Simulation summary

hexagonal perovskite RbMgH3 (P63/mmc) / r2SCAN meta-GGA / 1D u_rms(Rb) at 298 K 0.115 angstrom / 1D u_rms(Mg) at 298 K 0.099 angstrom / 1D u_rms(H) at 298 K 0.162 angstrom
BiPtSbO6 (P-31c) / r2SCAN meta-GGA / 1D u_rms(Bi) at 298 K 0.075 angstrom / 1D u_rms(Pt) at 298 K 0.058 angstrom / 1D u_rms(Sb) at 298 K 0.062 angstrom / 1D u_rms(O) at 298 K 0.085 angstrom
filled skutterudite LaRu4As12 (Im-3) / r2SCAN meta-GGA / 1D u_rms(La) at 298 K 0.105 angstrom / 1D u_rms(Ru) at 298 K 0.056 angstrom / 1D u_rms(As) at 298 K 0.065 angstrom
NiHf2S4 (Cm) / r2SCAN meta-GGA / 1D u_rms(Ni) at 298 K 0.087 angstrom / 1D u_rms(Hf) at 298 K 0.076 angstrom / 1D u_rms(S) at 298 K 0.077 angstrom